According to CHGNet 0.3.0 (machine-learned potential), ZrO2 in P42/nmc has a lowest optical phonon frequency at Γ (imaginary shown as negative) of -78.69 cm-1.
According to PET-OMat-S (machine-learned potential), LiMgBi in P4/nmm has a lowest optical phonon frequency at Γ (imaginary shown as negative) of 44.23 cm-1.
According to PBEsol, Al₂NiRh in C2/m has a lowest optical phonon frequency at Γ (imaginary shown as negative) of 149.8 cm-1.
At the PBEsol level, InAl2PAs2 in I-4m2 shows a lowest optical phonon frequency at Γ (imaginary shown as negative) of 62.33 cm-1.
According to MACE-MPA-0 (machine-learned potential), Ga₂BP₃ in P3m1 has a lowest optical phonon frequency at Γ (imaginary shown as negative) of 74.35 cm-1.
According to PET-OMat-S (machine-learned potential), c-boron monophosphide (uniaxial ε_[111] = +3%, ε⊥ = 0) has a lowest optical phonon frequency at Γ (imaginary shown as negative) of 758.2 cm-1.
At the PET-MAD-S 1.6 (machine-learned potential) level, In₂GaP₃ in Cmcm shows a lowest optical phonon frequency at Γ (imaginary shown as negative) of -250.0 cm-1.
According to PBE+D3(BJ), ordered InP₀.₅Sb₀.₅ in P3m1 has a lowest optical phonon frequency at Γ (imaginary shown as negative) of 32.53 cm-1.
According to PET-OMAD-S (machine-learned potential), Pt₂HfBa in Amm2 has a lowest optical phonon frequency at Γ (imaginary shown as negative) of 52.59 cm-1.
At the PBE level, HgCl in I41/amd (remark: doubtful: it relaxed to a cell whose proportions differ from the given one's by over 8%) shows a lowest optical phonon frequency at Γ (imaginary shown as negative) of -229.2 cm-1.
At the PET-MAD-S 1.6 (machine-learned potential) level, NbZrN₂ in I4₁/amd shows a lowest optical phonon frequency at Γ (imaginary shown as negative) of -146.8 cm-1.
According to PET-OMat-S (machine-learned potential), Nb₂CN in P4/mmm has a lowest optical phonon frequency at Γ (imaginary shown as negative) of -94.96 cm-1.